Calculated properties

| compound | symmetry | system | method | energy of carbon adsorption with the revised Perdew–Burke–Ernzerhof (RPBE) functional [eV] | ΔE_CH₃* (RPBE) [eV] | energy of adsorption of C minus that of CH₃ using the Hammer–Hansen–Nørskov revised PBE (RPBE) functional [eV] |
|---|---|---|---|---|---|---|
| trigonal NiPd₂Sn₆ | P-3m1, #164 | (0001) surface | RPBE | 4.49 | 0.90 | 3.59 |